Compound; Symmetry; System; Functional; Density of states within about 0.4 eV of the Fermi energy [states/eV per atom]
trigonal Zr2SeTe3; No. 156; in the unit cell of Mo2SeTe3; rev-vdW-DF2; 0.880